Computed values

CsRbCd2P2 (space group P4mm), +1.6% biaxial strain in the (001) plane, other dimensions held
functional: DFT-LDA
elastic strain energy: 3.232 meV/atom
mean biaxial stress (tension positive): 1.302 GPa

CuIrSiS4 (space group Imma)
functional: DD-RSH-CAM
calculated smallest direct gap: 2.150 eV

Ba2MnZn2As2O2 (space group I4/mmm), +0.5% biaxial strain in the (001) plane
functional: r2SCAN meta-GGA
remark: without LO-TO splitting
highest Γ-point phonon frequency: 384 cm^-1

MgCd2ZnO4 (space group P3m1)
functional: HSE06 hybrid DFT
remark: doubtful: it includes the strain energy of another functional's geometry
ΔEf: -1.5 eV/atom